Computed values

| Crystal | Symmetry | Functional | D(E) averaged from about 0.2 eV below to about 0.2 eV above E_F [states/eV per atom] |
|---|---|---|---|
| rhombohedral NbV2C2 | R-3m, no. 166 | BEEF-vdW | 0.547 |
| Sr2Au3ZnGa4 | P-4m2 | GGA-PBEsol | 0.436 |